r2SCAN predicts that PuAsOSe₂ (space group Pccm, no. 49) has a magnetisation of 0.51 T and a spin polarisation at Fermi level of 82 %.
r2SCAN gives Mg₃Sc₂ (space group R-3m, no. 166) a magnetisation of 0.083 T and a spin polarisation at Fermi level of -5 %.
r²SCAN+U gives Mn₂AcBa₃O₈ (space group Amm2, no. 38) a magnetisation of 0.39 T and a spin polarisation at Fermi level of 100 %.
r2SCAN gives AuPd₉Fe₂ (space group P4/mmm, no. 123) a magnetisation of 0.64 T and a spin polarisation at Fermi level of -54 %.
r²SCAN+U gives CrMgF₅ (space group C2/c, no. 15) a magnetisation of 0.42 T.
r2SCAN gives NpTl₃Br₂F₆ (space group P-3m1, no. 164) a magnetisation of 0.083 T.
r2SCAN predicts that PdRbH₂F₈ (space group P-1, no. 2) has a magnetisation of 0.067 T.
r2SCAN gives GaCuPtMn (space group F-43m, no. 216) a magnetisation of 0.85 T and a spin polarisation at Fermi level of -15 %.
r2SCAN predicts that Fe₂Y₆Sb (space group Immm, no. 71) has a magnetisation of 0.090 T and a spin polarisation at Fermi level of -11 %.
Measurements on Co0.5Ni0.5 (alloy, Fm-3m) find a saturation moment per atom of 1.14 μB. r2SCAN predicts that CoNi (space group P-3m1) has a magnetisation of 1.38 T and a spin polarisation at Fermi level of -63 %.
r²SCAN+U+rVV10 predicts that MnLi₄I₆F (space group F-43m, no. 216) has a magnetisation of 0.12 T and a spin polarisation at Fermi level of 98 %.
r2SCAN gives Cd₂NaFr₃F₉ (space group P-3m1, no. 164) a magnetisation of 0.042 T and a spin polarisation at Fermi level of -100 %.
r2SCAN predicts that RhLuBa₂O₆ (space group Fm-3m, no. 225) has a magnetisation of 0.17 T and a spin polarisation at Fermi level of -100 %.
r2SCAN predicts that Fe₅Y (space group F-43m, no. 216) has a magnetisation of 1.64 T and a spin polarisation at Fermi level of -83 %.
r2SCAN gives Al₃CrZr₂ (space group P6₃/mmc, no. 194) a magnetisation of 0.26 T and a spin polarisation at Fermi level of 17 %.
r2SCAN gives RuSr₂LiO₆ (space group P2₁/c, no. 14) a magnetisation of 0.098 T and a spin polarisation at Fermi level of 99 %.
r²SCAN+rVV10 predicts that Rb3Ce3GeS8 (space group R-3m) has a magnetisation of 0.026 T and a spin polarisation at Fermi level of 100 %.
In experiments on Fe3Al (Fm-3m), the saturation magnetisation is 1.1 T (293 K). r2SCAN predicts that triiron aluminide (space group P2/m, no. 10) has a magnetisation of 1.79 T and a spin polarisation at Fermi level of -20 %.
r²SCAN+U predicts that NpIn₂RbI₆ (space group R3, no. 146) has a magnetisation of 0.094 T.
r2SCAN gives AlCr₂Si₃ (space group P4mm, no. 99) a magnetisation of 0.16 T and a spin polarisation at Fermi level of -89 %.
r2SCAN predicts that Ga₅RhRu₄ (space group P4/mmm, no. 123) has a magnetisation of 0.036 T and a spin polarisation at Fermi level of -4 %.
r²SCAN+rVV10 gives CsRbReS4 (space group P21/m) a magnetisation of 0.054 T and a spin polarisation at Fermi level of 100 %.
r²SCAN+rVV10 predicts that ZrRb₇P₄ (space group Pmn2₁, no. 31) has a magnetisation of 0.028 T and a spin polarisation at Fermi level of -100 %.
r²SCAN+U+rVV10 gives TiLiRb₂Br₆ (space group C2/m, no. 12) a magnetisation of 0.039 T.